Calculated properties

compound, case, theory, remark, result
H interstitial in 2:2:1 (In:Ga:Zn) amorphous In-Ga-Zn oxide, "EF − E_CBM = 0, Δμ = 0 with respect to ½H2", hybrid DFT (HSE06), "a learned potential made the glass; the activation energy is too high, to judge by measurements", "standard deviation over samples of the lowest formation energy plus long-range migration barrier, charge +1 0.10 eV"
one Ag atom on substrate-free monolayer 1H-TaS2 with an isolated O_S point defect in the top S sublayer, "at the site where it settles coming from above, 48 atoms per repeat unit of the sheet", rev-vdW-DF2, -, work function on the side with the atom 5.50 eV
"Sn-substituted 3C-SiC (F-43m, 0.926% of the Si sublattice, dopant concentration 4.5×10²⁰ cm⁻³)", "periodically doped with neutral impurities, r2SCAN cell parameters from before doping, excluding SOC", DFT (r2SCAN), not checked against measurements, "conduction electron group velocity as a fraction of the undoped band's at the filling level for one electron per dopant atom, corrected for folding by the dopant superlattice 1; spectral weight retained by the unfolded CB at the energy that one electron per dopant would fill it to 99 %; fraction of conduction-band weight on tin at the level one electron per dopant would fill to 1.1 %; host CB weight on the substitution site before doping (at EF for one electron per dopant) 0.6 %"
clean α-Al2O3(0001), "surface O atom (bonded to 2 Al, and to B of the adsorbate; 0.4 Å above the adsorbate-free surface's top heavy atom) beside intact adsorbed BCl3, coverage 0.73 × 10¹⁴ cm⁻²", r2SCAN+rVV10, "at best metastable, as a reacted form is lower; a bond of the surface opens", minimum O–Al bond length 1.83 angstrom; largest bonded O–Al distance 1.99 angstrom; d(O–B_ads) 1.39 angstrom
the reaction Ti(CH3)Cl3* + Al* → Ti(CH3)Cl2* + AlCl* on Al-terminated γ-TiAl(110), -, rev-vdW-DF2, this method puts whole depositions too far uphill, reaction energy at infinite separation of the adsorbed species -0.36 eV
amorphous In-Ga mixed oxide with a molar In-to-Ga ratio of 1:2, "In atom (bonded to 5 O at 2.05 to 2.26 Å), pristine structure from quench run 1", r2SCAN with semicore states, "such values missed their lab check, which had only other elements; a learned potential made the glass", ¹¹⁵In NQCC (C_Q) 308 MHz
low-density amorphous InGaZnO4 (5.24 g/cm³), "O atom (bonded to 1 In, 1 Ga and 2 Zn at 1.94 to 2.22 Å), pristine structure from quench run 1", HSE06 on r2SCAN geometries, "such values missed their lab check; a learned potential made the glass; the sign means little, as η is near 1", C_Q(¹⁷O) 2.64 MHz
gaseous SiF3(NEt2), name: (diethylamino)trifluorosilane, ωB97M-V//ωB97X-D3(BJ), the ion is at best metastable, weight of Si-centered 3p orbitals in the relaxed anion's excess-electron orbital 36 %; weight of Si-centered 3s orbitals in the relaxed anion's excess-electron orbital 28 %; weight of F-centered 2p orbitals in the relaxed anion's excess-electron orbital 17 %; weight of N-centered 2p orbitals in the relaxed anion's excess-electron orbital 5 %; contribution from outside the free atoms' occupied shells to the extra electron's orbital in the optimised anion 9 %; rms radius of the added electron's orbital at the anion equilibrium geometry 1.9 angstrom